{"formula": "InSiTe₃", "sg": "P3̄1m, No. 162", "case": "sheet, 2 monolayers", "xc": "rev-vdW-DF2", "CBM depth below vacuum [eV]": 4.76}
{"formula": "UB₂O₆", "sg": "C2, No. 5", "case": "sheet, 1-layer", "xc": "HSE06+D3(BJ)", "calculated minimum direct energy gap [eV]": 4.974}
{"formula": "Pd₃Au₂Al", "sg": "C2/m, No. 12", "case": "neutral Al vacancy, 36 atoms/cell", "xc": "r²SCAN", "mean outward NN displacement Δr around the defect [angstrom]": -0.013, "largest displacement magnitude among host-lattice atoms [angstrom]": 0.103}
{"formula": "Mo₂Ge₃", "sg": "C2/m, No. 12", "xc": "r²SCAN", "unit cell dimension a [angstrom]": 13.13, "length of lattice vector b [angstrom]": 3.195, "unit-cell edge length c [angstrom]": 9.549}
{"formula": "SrBi₂O₆", "sg": "P3̄1m, No. 162", "case": "Bi-site Co, substituted fraction x = 1/6", "xc": "GGA-PBEsol", "substitution energy E_sub [eV]": 1.09}
{"formula": "Zr₆NO", "sg": "R3̄, No. 148", "case": "N-site As, substituted fraction x = 1/4", "xc": "GGA-PBEsol", "mean density of states in a window of roughly ±0.4 eV centred on EF [states/eV per atom]": 0.698}
{"formula": "Ag₈As", "sg": "I4/mmm, No. 139", "case": "(100) surface plane, slab thickness = 17.3 Å", "xc": "r2SCAN+SOC", "work function [eV]": 4.10}
{"formula": "Co₃PdNi₄", "sg": "R3m, No. 160", "xc": "GGA-PBEsol", "unit cell dimension a [angstrom]": 2.508, "unit-cell edge length c [angstrom]": 48.64}
{"formula": "kagome-staircase Ni₃V₂O₈", "xc": "PBEsol+DMFT", "long-time d-shell moment in the paramagnet (maximum over sites) [μB]": 1.828, "largest instantaneous d-shell magnetic moment [μB]": 1.880}
{"formula": "Hf₂RuSi₂", "sg": "P4/mbm, No. 127", "case": "(100) surface plane, slab thickness = 12.5 Å", "xc": "r²SCAN", "mean density of states in a window of roughly ±0.2 eV centred on EF [states/eV per atom]": 0.536}
{"formula": "SnGe₇", "sg": "Pm, No. 6", "case": "Ge-site P (site 14 of 14), 7.14% P doping", "xc": "r²SCAN", "unit cell dimension a [angstrom]": 7.089, "length of lattice vector b [angstrom]": 4.130, "unit-cell edge length c [angstrom]": 13.27, "mean distance between the dopant and its 4 nearest neighbours [angstrom]": 2.463, "lattice volume change on a per-atom basis [%]": -0.124}
{"formula": "Zr3As2", "case": "(001) film, about 10 Å thick, with Hf for the outermost Zr", "xc": "GGA-PBEsol", "mean density of states in a window of roughly ±0.2 eV centred on EF [states/eV per atom]": 0.771}